First-principles data

[HSE06 with spin-orbit coupling] Sr2CdSbP (Cmc21): excess of the least direct gap over the band gap by HSE06 with spin-orbit coupling = 0.00 eV, narrowing of HSE06's band gap by spin-orbit coupling = 0.06 eV
[HSE06 with spin-orbit coupling] Au3NaTe2 (R-3m, No. 166): excess of the least direct gap over the band gap by HSE06 with spin-orbit coupling = 0.00 eV, narrowing of HSE06's band gap by spin-orbit coupling = 0.03 eV
[HSE06 with spin-orbit coupling] orthorhombic GeSe: excess of the least direct gap over the band gap by HSE06 with spin-orbit coupling = 0.09 eV, narrowing of HSE06's band gap by spin-orbit coupling = 0.01 eV
[HSE06 with spin-orbit coupling] CdZnAs4 (F222): excess of the least direct gap over the band gap by HSE06 with spin-orbit coupling = 0.45 eV, narrowing of HSE06's band gap by spin-orbit coupling = 0.01 eV
[HSE06 with spin-orbit coupling] Al2P4SiZn (Pmc21, No. 26): excess of the least direct gap over the band gap by HSE06 with spin-orbit coupling = 0.07 eV, narrowing of HSE06's band gap by spin-orbit coupling = 0.01 eV
[HSE06 with spin-orbit coupling] stannite Cu2ZnSiTe4 (I-42m): excess of the least direct gap over the band gap by HSE06 with spin-orbit coupling = 0.11 eV, narrowing of HSE06's band gap by spin-orbit coupling = 0.23 eV
[HSE06 with spin-orbit coupling] AlAs2Li3 (Ibam, No. 72): excess of the least direct gap over the band gap by HSE06 with spin-orbit coupling = 0.31 eV, narrowing of HSE06's band gap by spin-orbit coupling = 0.05 eV
[HSE06 with spin-orbit coupling] β-InSe (P63/mmc, No. 194): excess of the least direct gap over the band gap by HSE06 with spin-orbit coupling = 0.00 eV, narrowing of HSE06's band gap by spin-orbit coupling = 0.03 eV
[HSE06 with spin-orbit coupling] As4HgZn (F222, No. 22): excess of the least direct gap over the band gap by HSE06 with spin-orbit coupling = 0.57 eV, narrowing of HSE06's band gap by spin-orbit coupling = 0.06 eV
[HSE06 with spin-orbit coupling] MgBe2As2 (P-3m1): excess of the least direct gap over the band gap by HSE06 with spin-orbit coupling = 2.19 eV, narrowing of HSE06's band gap by spin-orbit coupling = 0.12 eV
[HSE06 with spin-orbit coupling] AuPSi (R3m, No. 160): excess of the least direct gap over the band gap by HSE06 with spin-orbit coupling = 0.08 eV, narrowing of HSE06's band gap by spin-orbit coupling = 0.04 eV
[HSE06 with spin-orbit coupling] defect chalcopyrite Al2CdTe4 (I-4, No. 82): excess of the least direct gap over the band gap by HSE06 with spin-orbit coupling = 0.00 eV, narrowing of HSE06's band gap by spin-orbit coupling = 0.30 eV
[HSE06 with spin-orbit coupling] BaPbW2O8 (I-4): excess of the least direct gap over the band gap by HSE06 with spin-orbit coupling = 0.32 eV, narrowing of HSE06's band gap by spin-orbit coupling = 0.43 eV
[HSE06 with spin-orbit coupling] InO3Rb2Sb (R3m, No. 160): excess of the least direct gap over the band gap by HSE06 with spin-orbit coupling = 0.00 eV, narrowing of HSE06's band gap by spin-orbit coupling = 0.09 eV
[HSE06 with spin-orbit coupling] Na3PaTe4 (Cmmm): excess of the least direct gap over the band gap by HSE06 with spin-orbit coupling = 0.10 eV, narrowing of HSE06's band gap by spin-orbit coupling = 0.22 eV
[HSE06 with spin-orbit coupling] NaAsS2 (P21/c): excess of the least direct gap over the band gap by HSE06 with spin-orbit coupling = 0.16 eV, narrowing of HSE06's band gap by spin-orbit coupling = 0.00 eV
[HSE06 with spin-orbit coupling] AgClSb2Se3 (C2/m, No. 12): excess of the least direct gap over the band gap by HSE06 with spin-orbit coupling = 0.04 eV, narrowing of HSE06's band gap by spin-orbit coupling = 0.07 eV
[HSE06 with spin-orbit coupling] AuCl (P42/ncm): excess of the least direct gap over the band gap by HSE06 with spin-orbit coupling = 0.07 eV, narrowing of HSE06's band gap by spin-orbit coupling = 0.14 eV